Computed values

PBEsol+DMFT predicts that PdNiInBi in P4mm has a maximum PM-phase persistent d-shell moment of 0.066 μB, a maximum equal-time d-shell moment of 0.962 μB and an effective mass enhancement of 1.215.
PBEsol+DMFT gives VAu2 in Cmcm a maximum PM-phase persistent d-shell moment of 2.294 μB and a maximum equal-time d-shell moment of 2.774 μB.
PBEsol+DMFT predicts that Pb2Cr3As2O2 in I-4m2 (-2% biaxial strain in the (001) plane) has a maximum PM-phase persistent d-shell moment of 3.693 μB and a maximum equal-time d-shell moment of 3.793 μB.
PBEsol+DMFT predicts that Sr2NiO3F in P4/nmm has a maximum PM-phase persistent d-shell moment of 0.935 μB, a maximum equal-time d-shell moment of 1.426 μB and an effective mass enhancement of 3.111.
PBEsol+DMFT gives HfPdNiAl in F-43m a maximum PM-phase persistent d-shell moment of 0.099 μB, a maximum equal-time d-shell moment of 1.013 μB and an effective mass enhancement of 1.169.
PBEsol+DMFT gives Hf4Cr3C2N5 in R3m a maximum PM-phase persistent d-shell moment of 2.652 μB and a maximum equal-time d-shell moment of 3.029 μB.
PBEsol+DMFT gives Fe5Sn in P-3m1 ((0001)-plane biaxial strain: -1.5%) a maximum PM-phase persistent d-shell moment of 2.242 μB and a maximum equal-time d-shell moment of 2.553 μB.
PBEsol+DMFT predicts that MoPt in Pmma (under uniaxial strain of -1% in the [100] direction) has a maximum PM-phase persistent d-shell moment of 0.084 μB, a maximum equal-time d-shell moment of 1.753 μB and an effective mass enhancement of 1.081.
PBEsol+DMFT gives Fe5PtPd4 in Cmmm a maximum PM-phase persistent d-shell moment of 2.705 μB and a maximum equal-time d-shell moment of 2.870 μB.
PBEsol+DMFT gives ordered Ba0.5Ca0.5Mn2Sb2 in Pm (lattice fixed to that of BaCaMn4Bi4) a maximum PM-phase persistent d-shell moment of 3.693 μB and a maximum equal-time d-shell moment of 3.811 μB.
PBEsol+DMFT gives TaTiCo2 in Pmmm (P4/mmm atomic arrangement) a maximum PM-phase persistent d-shell moment of 0.476 μB, a maximum equal-time d-shell moment of 1.616 μB and an effective mass enhancement of 1.633.
PBEsol+DMFT predicts that Mn5ZnGa4 in P4/mmm has a maximum PM-phase persistent d-shell moment of 2.675 μB and a maximum equal-time d-shell moment of 3.038 μB.
PBEsol+DMFT predicts that MnNi5P in P4/mmm has a maximum PM-phase persistent d-shell moment of 3.584 μB and a maximum equal-time d-shell moment of 3.735 μB.
PBEsol+DMFT predicts that Co2PtNi in P4/mmm has a maximum PM-phase persistent d-shell moment of 1.194 μB, a maximum equal-time d-shell moment of 1.748 μB and an effective mass enhancement of 2.894.
PBEsol+DMFT predicts that Zr2Mo2CrC5 in R3m (under uniaxial strain of +2% in the [0001] direction) has a maximum PM-phase persistent d-shell moment of 1.634 μB and a maximum equal-time d-shell moment of 2.407 μB.
PBEsol+DMFT predicts that Ba2LaRuO6 in R-3 (under uniaxial strain of -0.8% in the [1-100] direction) has a maximum PM-phase persistent d-shell moment of 2.383 μB and a maximum equal-time d-shell moment of 2.697 μB.
PBEsol+DMFT gives LaNiO2 in P4/mmm (at 10 GPa) a maximum PM-phase persistent d-shell moment of 0.752 μB, a maximum equal-time d-shell moment of 1.080 μB and an effective mass enhancement of 9.768.
PBEsol+DMFT predicts that Co4CuPt3 in Cm has a maximum PM-phase persistent d-shell moment of 1.386 μB, a maximum equal-time d-shell moment of 1.809 μB and an effective mass enhancement of 2.766.
PBEsol+DMFT predicts that Pd3Sb2 in Ibam has a maximum PM-phase persistent d-shell moment of 0.016 μB, a maximum equal-time d-shell moment of 0.721 μB and an effective mass enhancement of 1.020.
PBEsol+DMFT gives Fe4CoAl2 in R-3m a maximum PM-phase persistent d-shell moment of 1.844 μB and a maximum equal-time d-shell moment of 2.345 μB.
PBEsol+DMFT gives CoPt2Fe in P4/mmm a maximum PM-phase persistent d-shell moment of 2.544 μB and a maximum equal-time d-shell moment of 2.800 μB.
PBEsol+DMFT predicts that Mn5CuGe2 in Amm2 (-1% uniaxial strain along [010]) has a maximum PM-phase persistent d-shell moment of 3.161 μB and a maximum equal-time d-shell moment of 3.410 μB.
PBEsol+DMFT predicts that Hf2TiCrN4 in Imma (Imma-type order, 46% pairs of dissimilar atoms) has a maximum PM-phase persistent d-shell moment of 1.567 μB, a maximum equal-time d-shell moment of 2.257 μB and an effective mass enhancement of 3.027.
PBEsol+DMFT predicts that CsCr5Te8 in C2/m (P = 0.5 GPa) has a maximum PM-phase persistent d-shell moment of 3.420 μB and a maximum equal-time d-shell moment of 3.624 μB.